Calculated properties

Formula; Space group; System; Theory; Remark; Result
Ti2CuGe; P4/mmm; +0.5% biaxial strain in the (001) plane; optPBE-vdW; -; cell volume per atom 15.1 Å3/atom
Z-phase TaCrN; -; +1.5% biaxial strain in the (001) plane; DFT (LDA); -; mean density of states in a window of roughly ±0.2 eV centred on EF 0.386 states/eV per atom
AlInSbBi; Pmm2, #25; -; PET-MAD-S 1.6 (machine-learned potential); without LO-TO splitting; highest-frequency Γ mode without LO–TO splitting 299 cm⁻¹
MgZnPb2As4; I-4, #82; -; DFT (LDA); -; heat of formation -0.02 eV atom⁻¹